Computed values

PET-OMAD-S (machine-learned potential) run on WGeO4 [Pnna], -1% biaxial strain in the (010) plane finished: volume = 12.8 Å³/atom
r2SCAN run on TiRu3Al6 [Amm2] finished: volume = 14.1 Å³/atom